Calculated properties

When a N-for-O substitution in rhombohedral Ca₄PdO₆ (R3̄c) (1/24 substitution) is calculated with HSE, the substitution energy E_sub is 4.7 eV.
When a neutral Cu interstitial in CaCu2Al (R-3m) (32-atom cell) is calculated with GGA-PBEsol, the density of states N(E) averaged over approximately EF ± 0.4 eV is 0.439 states/eV per atom.
We ran r²SCAN on a (100)-oriented surface of orthorhombic BeHgZnS₃ (Imm2) (film thickness 7.4 Å) and found that its specific surface energy is 0.4 J m⁻².
When a Sn-for-Nb substitution (12-fold site) in tetragonal Nb₅Se₄ (I4/m) (1/15 substitution) is calculated with MACE-MPA-0 (machine-learned potential), the substitution energy E_sub is 1.3 eV.
We ran r²SCAN on Cs substituting for K in K3NaFeCl6 (R-3c) (1 in 12) and found that its net spin magnetic moment per cell is 16 μB and its largest atomic spin magnetic moment is 3.624 μB.
We ran PET-MAD-S 1.6 (machine-learned potential) on orthorhombic V₅Ir (Cmmm) and found that its lowest zone-centre optic mode frequency (negative when imaginary) is 135.0 cm^-1.
When the (11-20) surface of CuIrS2 (R-3m) (14.3 Å film) is calculated with r²SCAN, the VBM depth below vacuum is 5.3 eV.
When a W-for-Ti substitution in tetragonal Mg₂TiPd₉ (P4/mmm) (1/4 substitution) is calculated with rev-vdW-DF2 (remark: doubtful: it includes the strain energy of another functional's geometry), the substitution energy E_sub is 1.9 eV.
When a Ca-for-Mg substitution in tetragonal K₂Mg₂AsBi (P4mm) (1/8 substitution) is calculated with GGA-PBEsol, the substitution energy E_sub is -0.5 eV.
We ran optB88-vdW on monoclinic TiV₂NbO₈ (Pm) and found that its density of states N(E) averaged over approximately EF ± 0.4 eV is 0.347 states/eV per atom, its spin polarization around the Fermi energy is 83.87 % and its largest atomic spin magnetic moment is 1.271 μB.
When a Ga-for-Zn substitution in monoclinic SrZnSn₂ (P2₁/m) (25% Ga-doped) is calculated with HSE, the density of states N(E) averaged over approximately EF ± 0.4 eV is 0.194 states/eV per atom.
When a (010)-oriented surface of monoclinic Pd₂Au₃Sn₂ (C2/m) (film thickness 3.5 Å) is calculated with r²SCAN, the vacuum work function is 4.6 eV.